Computed values

Task: estimate the harmonic transition-state theory on RPBE//rev-vdW-DF2 result for CH$_{3}$CH(CH$_{3}$)OH(ads) → CH$_{3}$CH(CH$_{2}$)OH(ads) + H(ads) on Ru(0001) with 2.9 nm⁻² of preadsorbed trimethylenemethane (1.02 nm² cell, tmm: trimethylenemethane) (remark: may be too fast, as any rise to the separated fragments isn't counted).
Answer: log10 of the reaction probability per collision from the gas (300 °C, if the layer doesn't block it) -29.5

Q: What does harmonic transition-state theory on optB88-vdW//rev-vdW-DF2 give for the reaction Cu(dmap)2* → Cu(CH3N(CH3)CH2CH(CH2)O)(dmap)* + H* on Al-terminated θ-CuAl2(001) precovered with 2.7 CH3CH(CH2)CH3 per nm² (1.83 nm² cell, dmap: 1-dimethylamino-2-propoxide) (remark: the same calculation in rev-vdW-DF2 missed its lab check on clean surfaces' barriers; the surface itself rearranges; the layer rearranges into a higher form than its reference, and a lower one may exist; the search may have missed a lower arrangement of the layer; any barrier to entering the layer is left out; may be too fast, as any rise to the separated fragments isn't counted)?
A: The log10 of the reaction probability per collision from the gas (300 °C, if the layer doesn't block it) is 0.0.

Q: What does harmonic transition-state theory on optB88-vdW//rev-vdW-DF2 give for the decomposition of WOCl$_{4}$* to WOCl$_{3}$* + Cl* over silicon-terminated tetragonal WSi$_{2}$(112) with preadsorbed hydrogen (7.2 atoms/nm²) (1.24 nm² cell) (remark: the same calculation in rev-vdW-DF2 missed its lab check on clean surfaces' barriers; the layer rearranges into a higher form than its reference, and a lower one may exist; any barrier to entering the layer is left out; DFT didn't follow the whole path; may be too fast, as any rise to the separated fragments isn't counted)?
A: The log10 of the reaction probability per collision from the gas (300 °C, if the layer doesn't block it) is 0.0.

Task: estimate the harmonic transition-state theory on optB88-vdW//rev-vdW-DF2 result for the reaction Ir(Me-amd)(CO)2* → Ir(Me-amd)(CO)* + CO* on Ir(111) precovered with 7.4 Si per nm² (1.61 nm² cell, Me-amd: N,N'-dimethylacetamidinate) (remark: the same calculation in rev-vdW-DF2 missed its lab check on clean surfaces' barriers; the barrier may be far too high, as the path may not begin at the reactant's lowest pose; may be too fast, as any rise to the separated fragments isn't counted).
Answer: log10 of the reaction probability per collision from the gas (300 °C) 0.0

Task: estimate the harmonic transition-state theory on r2SCAN+rVV10//rev-vdW-DF2 result for the reaction Pt(CH2CHCH2)2* → Pt(CH2CHCH2)* + CH2CHCH2* on Si-terminated PtSi(011) (axes b < a < c) precovered with 15.8 Si per nm² (1.58 nm² cell) (remark: the same calculation in rev-vdW-DF2 missed its lab check on clean surfaces' barriers; the barrier may be far too high, as the path may not begin at the reactant's lowest pose; the surface itself rearranges; the search may have missed a lower arrangement of the layer; may be too fast, as any rise to the separated fragments isn't counted).
Answer: log10 of the reaction probability per collision from the gas (300 °C) 0.0

Task: estimate the harmonic transition-state theory on r2SCAN+rVV10//rev-vdW-DF2 result for bond scission in Al(CH$_{3}$)$_{3}$* to give Al(CH$_{3}$)$_{2}$* and CH$_{3}$* on Mo(110) with a pre-existing (CH$_{3}$)$_{3}$CN adlayer of density 2.9 nm⁻² (1.75 nm² cell) (remark: the same calculation in rev-vdW-DF2 missed its lab check on clean surfaces' barriers; any barrier to entering the layer is left out; may be too fast, as any rise to the separated fragments isn't counted).
Answer: log10 of the reaction probability per collision from the gas (300 °C, if the layer doesn't block it) -0.2

Q: What does harmonic transition-state theory on optB88-vdW//rev-vdW-DF2 give for adsorbed SiH$_{2}$I$_{2}$ → adsorbed SiHI$_{2}$ + adsorbed H on Co/Si-terminated CoSi(100) bearing 0.6 iPr-dad ligands per nm² (1.56 nm² cell, iPr-dad: 1,4-diisopropyl-1,4-diazabutadiene) (remark: the same calculation in rev-vdW-DF2 missed its lab check on clean surfaces' barriers)?
A: The log10 of the reaction probability per collision from the gas (300 °C, if the layer doesn't block it) is 0.0.

Q: What does harmonic transition-state theory on rev-vdW-DF2 give for the reaction TiCpCl3* → TiCl3* + (Cp)* on Al-terminated Al3Ti(110) precovered with 2.9 CH3CH(CH2)CH3 per nm² (1.4 nm² cell) (remark: this method missed its lab check on clean surfaces' barriers; the barrier may be too high, as the path starts above the reactants' lowest state; the layer rearranges into a higher form than its reference, and a lower one may exist; the search may have missed a lower arrangement of the layer; may be too fast, as any rise to the separated fragments isn't counted)?
A: The log10 of the reaction probability per collision from the gas (300 °C, if the layer doesn't block it) is -12.4.

Task: estimate the harmonic transition-state theory on rev-vdW-DF2 result for the reaction Rh(MeCp)(chd)* → Rh(cyclo[CH2CHCHCHCHCH])(MeCp)* + H* on Rh(211) precovered with 7.9 O per nm² (1.78 nm² cell, chd: 1,3-cyclohexadiene) (remark: this method missed its lab check on clean surfaces' barriers; the surface itself rearranges; the layer rearranges into a higher form than its reference, and a lower one may exist; may be too fast, as any rise to the separated fragments isn't counted).
Answer: log10 of the reaction probability per collision from the gas (300 °C, if the layer doesn't block it) -4.9

Task: estimate the harmonic transition-state theory on rev-vdW-DF2 result for cleavage of SiH$_{4}$* into SiH$_{3}$* and H* on CsCl-structured RuSi(110) with Ru/Si termination and 13.4 preadsorbed O per nm² (0.97 nm² cell) (remark: this method missed its lab check on clean surfaces' barriers; the layer has a lower arrangement that the search missed; the surface itself rearranges; counts from the reactant's rearranged layer; the top may be too high, as its layer is in a higher form than the reactant's; may include a further rebuilding of the surface; DFT didn't follow the whole path; an earlier saddle may be higher).
Answer: log10 of the reaction probability per collision from the gas (300 °C, if the layer doesn't block it) -6.5

Task: estimate the harmonic transition-state theory on optB88-vdW//rev-vdW-DF2 result for the reaction Co(Me-amd)2* → Co(Me-amd)* + Me-amd* on Si-terminated CoSi2(111) precovered with 8.1 H per nm² (1.49 nm² cell, Me-amd: N,N'-dimethylacetamidinate) (remark: the same calculation in rev-vdW-DF2 missed its lab check on clean surfaces' barriers; the layer has a lower arrangement that the search missed; the saddle has no imaginary mode on a rigid slab; may be too fast, as any rise to the separated fragments isn't counted).
Answer: log10 of the reaction probability per collision from the gas (300 °C, if the layer doesn't block it) 0.0

Task: estimate the harmonic transition-state theory on RPBE//rev-vdW-DF2 result for IrCl(CO)$_{3}$(ads) → Ir(CO)$_{3}$(ads) + Cl(ads) over Cl-precovered (5.9 per nm²) Al/Ir-terminated IrAl(110) (1.02 nm² cell) (remark: the layer rearranges into a higher form than its reference, and a lower one may exist; the barrier may be far too high, as the top wasn't joined to the reactant; no saddle, as the path falls straight to the products; may be too fast, as any rise to the separated fragments isn't counted).
Answer: log10 of the reaction probability per collision from the gas (300 °C, if the layer doesn't block it) -11.8